Crystal, Space group, Case, Theory, Remark, Specific surface energy [J m⁻²], experimental value
(111) NaTl-type LiCd surface, -, t_film = 15.5 Å, DFT-PBEsol, doubtful: it includes the strain energy of another functional's geometry, 0.7, -
halite (NaCl), -, "(001)-oriented surface, t_film = 5.6 Å", DFT-PBEsol, -, 0.2, "surface energy = 0.3 J/m² ((001) face, extrapolated to 0 K, cleavage or contact angle)"
(001) theta-Al2O3 surface, -, t_film = 10.9 Å, MACE-MPA-0 (machine-learned potential), -, 1.3, Al2O3 (phase not stated): mean surface energy = 0.905 J/m² (polycrystal)
GeO2, C2/m, "(001) surface, 19.2 Å film", r2SCAN+D3(BJ), doubtful: it includes the strain energy of another functional's geometry, 0.7, -
(110) body-centered cubic Au surface, -, t_film = 9.2 Å, optB88-vdW, -, 1.3, Au (Fm-3m): mean surface energy = 1.4 J/m² (solid-vapor)
(010) MnP-type ZrTe surface, Pnma, t_film = 5.6 Å, DFT (LDA), -, 1.2, -
(11-20) rhombohedral ordered Sc0.5In0.5N surface, R-3m, t_film = 6.5 Å, DFT-PBEsol, -, 2.1, -
(0001) CrSi2-type TaGe2 surface, -, t_film = 11.2 Å, DFT-r2SCAN, doubtful: it includes the strain energy of another functional's geometry, 1.9, -
Fe2Co3, C2/m, "(001) surface, 4.0 Å film", MEAM (force field), -, 2.5, -
(101) tetragonal Cu2TlS2 surface, I4/mmm, t_film = 10.7 Å, DFT-PBEsol, -, 0.5, -
(001) monoclinic TaP4 surface, C2/c, t_film = 11.1 Å, DFT-PBEsol, -, 1.2, -
(001) monoclinic Ni3Sn4 surface, C2/m, t_film = 5.0 Å, MACE-MPA-0 (machine-learned potential), -, 0.8, -
(100) monoclinic Ca6AuMg surface, C2/m, t_film = 17.7 Å, DFT-PBEsol, -, 0.7, -
Ni2Ge, P63/mmc, "(11-20) surface, 7.9 Å film", PET-OMAD-S (machine-learned potential), -, 1.4, -
(11-20) 2H-GaSb surface, -, t_film = 6.5 Å, DFT-PBEsol, -, 0.5, -
wurtzite GaAs, P63mc, "(10-10) surface, 6.9 Å film", PET-OMAD-S+D3(BJ) (machine-learned potential), -, 0.8, "GaAs (F-43m): surface energy = 0.76 J/m² ((110) face, fracture surface energy)"